DFT results

With r2SCAN+rVV10, we obtain for the reaction O-H* + AlHMe2 → O-AlMe2* + H2 (first ligand exchange) on (101) face of α-cristobalite (SiO<sub>2</sub>) bearing 4.9 single silanols (≡Si–OH) per square nanometre (lateral cell size 1.63 nm²) a ZPE contribution to E<sub>a</sub> (from the adsorbed state) of -0.10 eV, a ΔZPE‡ relative to the separated reactants of -0.01 eV, a ΔZPE of adsorption prior to reaction of 0.09 eV and a zero-point energy correction to the reaction energy (separated reactants to separated products) of -0.11 eV.